First-principles data

Q: What does RPBE on rescaled r²SCAN geometries give for an unsupported (110) film with a thickness of 0.67 nm, made of Mo (space group Im-3m) (3 atomic layers, with 7.1 Cl atoms/nm² adsorbed in an ordered layer on the top face)?
A: The density of states at the Fermi level (per atom of the conductor) is 1.04 states/(eV atom).

Task: estimate the r2SCAN result for H_O in ordered Hf0.5Zr0.5O2 (space group P21) (an ordered alloy, on the 2a site with 2 Zr + 1 Hf + 1 O neighbours at a mean 2.21 Å).
Answer: distance from the H atom to its nearest neighbour, Zr (charge 0) 2.08 Å, displacement of the H atom from the lattice site (charge 0) 0.20 Å, distance from the H atom to its nearest neighbour, Zr (charge -1) 2.03 Å and displacement of the H atom from the lattice site (charge -1) 0.46 Å

Task: estimate the rev-vdW-DF2 result for Zn in place of one Si atom in the top plane of the Mo/Si-terminated tetragonal MoSi2(110) surface (remark: this method missed its lab check on pure metals).
Answer: substitution energy (Zn taken from solid Zn, Si returned to solid Si) 0.24 eV and segregation energy (from the like site 4.5 Å deep, negative if this site is favored) -0.94 eV

Task: estimate the PBEsol result for (Mg, Zr)-codoped w-AlN with Mg on 8.33% and Zr on 8.33% of cation sites ((0001) film at +1% biaxial strain, one quasi-random Al40Mg4Zr4N48 cell, single domain) (remark: not checked against measurements).
Answer: elastic constant C11 316 GPa, elastic constant C12 127 GPa, elastic constant C13 113 GPa, elastic constant C33 249 GPa and elastic constant C44 103 GPa

Task: estimate the r²SCAN with half a core hole result for an O atom (of a hydroxyl; neighbours Ga at 2.09 Å (which has 5 O), Ga at 2.10 Å (5 O), Zn at 2.15 Å (4 O); H at 0.968 Å; 0.97 Å from the defect) at interstitial H (charge +1; as a hydroxyl; nearest metals Ga at 2.4 Å, Ga at 2.5 Å, Ga at 2.5 Å, Ga at 2.6 Å and Zn at 2.8 Å) in amorphous InGaZnO4 of low density (5.24 g/cm³) (1 eV broadening, energy scale calibrated to ZnO's measured peak) (remark: not checked against measurements; a learned potential made the glass).
Answer: peak cross-section of the O K-edge absorption (1st of 2 peaks) 1.19 Mb and peak cross-section of the O K-edge absorption (2nd of 2 peaks) 1.04 Mb

Q: What does r2SCAN give for the defect pair of titanium and off-center fluorine, each replacing one aluminum atom, in Al (space group Fm-3m) (108-site supercell, 4.19 Å apart, on lattice sites 2.82 Å apart, sharing no host neighbours, F beside 3 Al) (remark: this method missed its lab check on indium's pairs in Cu and Ag; may include binding to the vacancy beside F; the interaction reaches far, so further shells and periodic images may matter)?
A: The binding energy (positive if they attract) is -0.180 eV.

Q: What does r²SCAN+rVV10 give for a C atom (in C2F3O2, which has no bond to the surface; bonded to 3 F and C) of reacted CF3COOH (split into C2F3O2 (with no bond to the surface) and H (on N)) on β-Si3N4(0001) slab terminated by 6.0 NH2 and 6.0 NH per square nanometer of surface (coverage 0.67 per nm²) (remark: other products may be lower)?
A: The shortest bond length C-F is 1.34 Å, the longest bond length C-F is 1.36 Å, the bond length C-C is 1.56 Å and the height above the adsorbate-free surface's top heavy atom is 2.6 Å.

Task: estimate the RPBE + transition-state theory with a kT/h prefactor result for an O vacancy near the interface of amorphous HfO2 on amorphous SiO2 (model 2) (1.2 Å into the amorphous SiO2 from interface 1, total charge 0, reaction: Si-Si + a free H atom → Si• + H-Si, or a bridge of H) (remark: one path at one site in one model; not checked against measurements).
Answer: log10 of the zero-point-corrected forward rate per second (at 125 °C) 10.8, log10 of the zero-point-corrected forward rate per second (at 400 °C) 11.9, log10 of the zero-point-corrected reverse rate per second (at 125 °C) 7.0 and log10 of the zero-point-corrected reverse rate per second (at 400 °C) 9.6

Q: What does RPBE//rev-vdW-DF2 give for the reaction SiCl2CH3* → SiClCH3* + Cl* on Ni/Si-terminated NiSi(111) (remark: not checked against measurements)?
A: The reaction energy (each species adsorbed separately) is -0.49 eV.

Q: What does rev-vdW-DF2 give for AlCl(ads) on Ir(111)?
A: The shortest bond from adsorbate Al to surface Ir is 2.49 Å and the Al-Cl bond length within the adsorbate is 2.09 Å.

Q: What does scalar-relativistic MP2 give for a pair of neutral Na and Ca atoms in vacuum (lowest electronic state found, head-on collision, by centre-of-mass energy) (remark: not checked against measurements)?
A: The distance of closest approach (at 1000 eV) is 0.4063 Å and the distance of closest approach (at 3000 eV) is 0.2468 Å.

Task: estimate the a collision-limit estimate on PBE0-D3(BJ) with Lindemann falloff result for the gas-phase reaction CH3CH2NHCH3 → CH3NHCH2 + CH3 (remark: not checked against measurements).
Answer: log10 of an upper bound on the rate constant in s⁻¹ (300 °C, in 100 Pa of N2) -11.1

Q: What does r2SCAN give for GaN:Gd (41.7 cat%), layered hexagonal structure with the layers fixed flat (stress-free, one quasi-random Ga28Gd20N48 cell) (remark: not checked against measurements)?
A: The lattice constant a is 3.662 Å and the lattice constant c is 4.930 Å.

Q: What does PBE0-D3(BJ) give for the gas-phase reaction InMe(NMe2)2 → In(NMe2)2 + Me (remark: not checked against measurements)?
A: The bond dissociation enthalpy at 298 K is 247.4 kJ/mol and the reaction entropy at 298 K and 1 bar is 142 J/(mol K).

Q: What does HSE06 give for an O vacancy near the interface of amorphous SiO2 on amorphous InGaZnO4 (3.3 Å into the amorphous InGaZnO4 from interface 1, at a site bonded to 1 Ga + 1 In + 2 Zn) (remark: one site in one model)?
A: The net spin moment (charge state +1) is 1 μB, the shortest distance across the vacancy, Ga-Zn (charge state +1) is 3.02 Å and the largest Hirshfeld spin of one atom, on In (charge state +1) is 0.29 μB.

Task: estimate the r2SCAN result for an ordered alloy with Ga substituting for 1 of 4 Al atoms in AlN (space group P63mc) (wurtzite structure, neutral Al3GaN4 cell of symmetry P3m1, Ga fills whole (0001) planes, in shear on (10-10) along [-12-10], other stresses relaxed).
Answer: distance between the Al-N neighbours that the load stretches most (at 0% shear strain) 1.896 Å, distance between the Al-N neighbours that the load stretches most (at 1.4% shear strain) 1.899 Å, distance between the Al-N neighbours that the load stretches most (at 3.5% shear strain) 1.904 Å, distance between the Al-N neighbours that the load stretches most (at 7% shear strain) 1.912 Å, distance between the Al-N neighbours that the load stretches most (at 10.5% shear strain) 1.920 Å and distance between the Al-N neighbours that the load stretches most (at 14% shear strain) 1.928 Å

Task: estimate the HSE06 on r²SCAN+rVV10 geometries result for boron-doped zinc blende GaN, 12.5 at.% on the cation sublattice (stress-free, one quasi-random Ga42B6N48 cell) (remark: not checked against measurements).
Answer: highest filled level relative to the wurtzite phase's (aligned at the anions) -0.01 eV and lowest empty level relative to the wurtzite phase's (aligned at the anions) -0.17 eV

Task: estimate the rev-vdW-DF2 result for the reaction Ti(N(CH3)2)Cl2* → Ti(N(CH3)2)Cl* + Cl* on N/Ti-terminated TiN(100).
Answer: Ti-Cl distance in the transition state (breaking bond) 3.58 Å, magnitude of the transition state's imaginary frequency (rigid slab) 57 cm-1, net Bader charge on the adsorbate in the transition state -0.65 e and zero-point correction to the forward barrier -0.03 eV

Q: What does r²SCAN on r²SCAN+rVV10 geometries give for a C atom (in C4H11O2Si; bonded to 2 H, C and Si) of the adsorbed product of the step O-Si(nPr)(OMe)2* + H2O → O-Si(nPr)(OH)(OMe)* + MeOH (earlier: Si(nPr)(OMe)3 binds at O-H and loses OMe as MeOH) on a-SiO2 with OH coverage of 4.1 nm⁻² (coverage 0.69 per nm²) (remark: one small patch, and a learned potential made the glass; the surface is metastable, as it has a lower form; the product may have lower forms)?
A: The Bader charge of C (ground state) is -0.63 e, the Bader charge of C (with the core hole, counting its charge) is -1.41 e and the adsorbate's gain of Bader electrons with the core hole (which overstates the charge transfer) is 0.08.

Q: What does ωB97M-V/SMD//B3LYP-D4 give for the first transition state in the aqueous cleavage of the Ge-O bond of Ge(OH)3-OSiH3 (a cluster model of SiGe's oxide) by HBr (3 further explicit waters, etchant at 1 mol/L, its parts already together, associative path; at this point: Ge-Br forms and 2 H transfers)?
A: The Ge-O Wiberg bond order (bond to the leaving group) is 0.46, the intrinsic atomic orbital charge on the central Ge is 1.59 e, the intrinsic atomic orbital charge on the leaving O is -0.88 e and the Ge-Br Wiberg bond order (forming bond) is 0.55.

Q: What does rev-vdW-DF2//r²SCAN+rVV10 give for ZrCl4 adsorbate on a clean TiO2(101) substrate (anatase phase) (coverage 0.86 per nm², intact) (remark: not checked against measurements)?
A: The adsorption energy (negative if bound) is -2.14 eV.

Q: What does r²SCAN + Landauer transport give for H at the Σ3 (111)[1-10] symmetric tilt grain boundary (coherent twin) in fcc Rh (interstitial, 5.33 solute atoms per nm²) (remark: this method missed its lab check on pure metals' clean boundaries; the solute hardly binds there; the solute's site lies off the boundary plane; may not be converged)?
A: The specific resistance added to the clean boundary's is 0.0241 fΩ m², the specific resistance is 0.0977 fΩ m², the mean electron reflection probability is 17.8 % and the Landauer conductance per area is 1.821 ×10¹⁵ S/m².

Task: estimate the HSE06 result for a Vac_Ga-F_i pair in GaN (charge +1, spin 3/2, about C3v symmetry, nucleus: Ga with 4 N at 1.94 to 1.96 Å, 4.71 Å from the atom with the most spin, mean of 6 alike) (remark: a state with opposed spins is lower; the ground state is unsure; the isotropic part lacks core polarization).
Answer: principal ⁶⁹Ga hyperfine value (smallest in size) 1.14 MHz, principal ⁶⁹Ga hyperfine value (middle in size) 1.19 MHz and principal ⁶⁹Ga hyperfine value (largest in size) 3.26 MHz

Task: estimate the harmonic transition-state theory on rev-vdW-DF2 result for the reaction N(CH3)2* + N2H4* → HN(CH3)2* + NH2NH* on the Hf/N-terminated HfN(100) surface (remark: this method missed its lab check on barriers; the program warned about an electronic state; a lower minimum lies just before the saddle).
Answer: log10 of the forward rate constant in s⁻¹ (200 °C, per site at unit coverages) 13.0, log10 of the forward rate constant in s⁻¹ (300 °C, per site at unit coverages) 13.1 and log10 of the forward rate constant in s⁻¹ (400 °C, per site at unit coverages) 13.1